{"formula": "reaction TiBr4(g) + SiH4(g) → Ti(SiH3)Br3(g) + HBr(g)", "xc": "transition-state theory with Eckart tunneling on CCSD(T)//ωB97X-D3(BJ)", "remark": "not checked against measurements; its basis overbinds saddles with such heavy atoms, so the barrier is probably too low", "log10 rate constant (cm3 molecule-1 s-1, 100 °C, high-P limit)": -40.2, "log10 rate constant (cm3 molecule-1 s-1, 200 °C, high-P limit)": -34.2, "log10 rate constant (cm3 molecule-1 s-1, 300 °C, high-P limit)": -30.2, "log10 rate constant (cm3 molecule-1 s-1, 400 °C, high-P limit)": -27.4}
{"formula": "W(110) (clean surface)", "case": "ordered monolayer of the alkyne C14H26 (R-C≡CH → RCC* + ½ H2, R = dodecyl), grafting density 4.04 molecules/nm², 2 per simulation cell", "xc": "BEEF-vdW on rev-vdW-DF2 geometries", "remark": "not checked against measurements", "SAM formation energy per molecule vs the unfunctionalized surface and gas-phase precursor (negative if exothermic) [eV]": -4.14, "WF of the uncoated surface [eV]": 5.07}
{"formula": "organosilicate glass (SiCOH) with CH2 as a quarter of its bridges (modelled as Si32C16O48H32)", "case": "reaction Si-O + NH3 → Si-NH2 + H-O of one molecule with one Si-O bond, at one 1.64 Å bond picked as typical, with the attacked Si bonded to 2 O and 2 C, and the leaving O to 2 Si at an angle of 131° to the bond", "xc": "r2SCAN+rVV10", "remark": "the glass is a bond-switching model", "ZPE correction to the energy of the unreacted molecule next to the bond (relative to the free gas and bare glass) [eV]": 0.07}
{"formula": "1-dimethylamino-2-methyl-2-propanol adsorbed on hydroxylated α-Al2O3(0001), with 15.3 bridging OH per nm²", "case": "adsorbed as the whole molecule, 0.73 per square nanometre", "xc": "RPBE-D3//r2SCAN+rVV10", "remark": "not checked against measurements", "adsorbate binding energy Eb (more negative = stronger binding) [eV]": -1.08}
{"formula": "clean m-HfO2(-111)", "case": "surface Hf atom (bonded to 5 O, and to F of the adsorbate; 1.0 Å below the adsorbate-free surface's top heavy atom) beside the adsorbed product of the step MoF6 → MoF5* + F*, adsorbed at a surface density of 0.76 × 10¹⁴ per cm²", "xc": "r2SCAN on r2SCAN+rVV10 geometries", "remark": "the product may have lower forms", "ground-state Bader charge of Hf [e]": 2.67, "Bader charge of Hf with the core hole (hole charge included) [e]": 2.81}
{"formula": "ion-pair dissociation of gaseous B(OH) into B⁺ and OH⁻ by electron impact", "xc": "r2SCAN-D4//ωB97X-D3(BJ)", "remark": "not checked against measurements", "0 K thermochemical threshold energy [eV]": 13.78}
{"formula": "CNH2(ads) → CNH(ads) + H(ads) on NiSi(010) (Ni/Si termination, b < a < c)", "xc": "harmonic transition-state theory on r2SCAN+rVV10//rev-vdW-DF2", "remark": "the same calculation in rev-vdW-DF2 missed its lab check on barriers", "log10 k_fwd (s⁻¹) at 200 °C": 2.8, "log10 k_fwd (s⁻¹) at 300 °C": 4.6, "log10 k_fwd (s⁻¹) at 400 °C": 6.0, "300 °C reverse rate constant per site at unit coverages, log10(k/s⁻¹)": 4.0}
{"formula": "CH2OH* → CHOH* + H* on Ir(211)", "xc": "harmonic transition-state theory on optB88-vdW//rev-vdW-DF2", "remark": "the same calculation in rev-vdW-DF2 missed its lab check on barriers; no saddle, as the path falls straight to the products", "log10 k_fwd (s⁻¹) at 200 °C": 11.1, "log10 k_fwd (s⁻¹) at 300 °C": 11.4, "log10 k_fwd (s⁻¹) at 400 °C": 11.6, "300 °C reverse rate constant per site at unit coverages, log10(k/s⁻¹)": 5.8}
{"formula": "Si40C44H60 model of a-SiC:H at 42 at% H", "case": "one NH3 molecule, energetically preferred site in one glass model, centered 2.42 Å from the nearest atom of the unperturbed network, closest approach H–H at 1.77 Å", "xc": "r2SCAN+rVV10", "remark": "not checked against measurements; the glass is a bond-switching model", "solution energy (relative to the free gas, negative if bound) [eV]": -0.37, "ZPE correction to E_sol [eV]": 0.05}
{"formula": "Ruddlesden–Popper (RP) compound Sr3Zr2O7", "case": "(001) film at -2% biaxial strain, space group Cmc21, the ideal Ruddlesden-Popper cell's axes a ≤ b, single domain at 0 K and fixed strain", "xc": "r2SCAN+rVV10 with PBEsol's Born charges and ε∞", "remark": "not checked against measurements", "out-of-plane differential permittivity averaged over fields from −1 to +1 MV/cm": 19.1, "induced polarization along the film normal at E = 1 MV/cm [μC cm⁻²]": 1.60, "out-of-plane energy storage density at 1 MV/cm [J/cm³]": 0.80}
{"formula": "one O atom on free-standing monolayer h-BN with a single N vacancy", "case": "the relaxed defect's two sides differ, and one is called the upper", "xc": "HSE06-D3(BJ) on r2SCAN+rVV10 geometries", "remark": "barely checked against measurements", "binding energy at the most stable site (relative to the free atom, positive if bound) [eV]": 9.29, "energy relative to ½ O2 (at its deepest site) [eV]": -6.61, "energy relative to an adatom on the pristine sheet (at its deepest site) [eV]": -7.90}
{"formula": "the gas-phase reaction Ir(acac)(CO)2 + H2 → IrH(CO)2 + Hacac", "case": "acac: acetylacetonato", "xc": "transition-state theory on PBE0-D3(BJ)", "remark": "not checked against measurements; the saddle lies below the separated products; oxidative addition wasn't searched", "log10 of the rate per molecule in s⁻¹ at a co-reactant partial pressure of 100 Pa and 200 °C": -8.8, "log10 of the rate per molecule in s⁻¹ at a co-reactant partial pressure of 100 Pa and 300 °C": -6.4, "log10 of the rate per molecule in s⁻¹ at a co-reactant partial pressure of 100 Pa and 400 °C": -4.8}
{"formula": "Ge (Fd-3m) with Bi on 3.12% of the Ge sites (1.4×10²¹ cm⁻³)", "case": "periodic array of neutral dopants, at the undoped r2SCAN lattice, no spin-orbit coupling, conduction band edge taken at L", "xc": "TASK on r2SCAN geometries", "remark": "not checked against measurements; the Fermi level is uncertain; the sampled k-points may miss some valleys", "EF − EC [eV]": 0.503}
{"formula": "reaction Ti(CH3CH(CH3)O)4(g) + 3 Al(CH3)3(g) → Al3Ti(s) + 4 CH3C(CH3)O(g) + 3 CH3CCH(g) + 19/2 H2(g)", "xc": "RPBE//rev-vdW-DF2", "remark": "this method missed its lab check, putting depositions too far uphill", "electronic energy of reaction [eV]": 12.98, "Gibbs free energy change at 200 °C for gaseous reactants and products each at 1 bar [eV]": 3.65, "Gibbs free energy change at 300 °C for gaseous reactants and products each at 1 bar [eV]": 2.11, "Gibbs free energy change at 400 °C for gaseous reactants and products each at 1 bar [eV]": 0.56}
{"formula": "diamond cubic elemental silicon", "case": "O_{Si}, lowest formation energy configuration for each q", "xc": "DD-r2SCAN", "defect relaxation volume in charge state +1 at EF = E_VBM [Å3]": -4.8, "Ω_rel for q = +1 with EF at the conduction-band minimum [Å3]": -7.5, "minimum dE_f/dε over defect orientations for biaxial tensile strain in the (001) plane, q = +1, EF at the VBM [meV/%]": -17, "maximum dE_f/dε over defect orientations for biaxial tensile strain in the (001) plane, q = +1, EF at the VBM [meV/%]": 147, "strain derivative of the defect formation energy for uniaxial stress along [110] (tensile strain positive), charge state +1, EF at the VBM, minimum over defect orientations [meV/%]": -8, "strain coefficient of the formation energy (tension positive) for uniaxial loading along [110] with free lateral relaxation, most positive over orientations, charge +1, Fermi level at EV [meV/%]": 126}
{"formula": "Ag at the Cu/TaN coincidence phase boundary, (111) plane of Cu against the Ta-terminated (0001) plane of WC-type TaN", "case": "substituting on the most open Cu site, one solute atom per 0.66 nm², matched at 4:3 surface cells, rotated by 30°, TaN strained by -0.6% and -0.6%", "xc": "r2SCAN meta-GGA", "remark": "not checked against measurements; an idealized interface, with no sites tried inside the TaN", "impurity segregation energy with respect to the substitutional position in bulk Cu (negative = attractive) [eV]": 0.10}